Formula; Space group; Functional; Result
Li2SrSnTe4; I-42m; r2SCAN+rVV10; formation energy -1.0 eV per atom
orthorhombic copper germanium selenide; Imm2, No. 44; r2SCAN; magnetic moment 0.0 μB per atom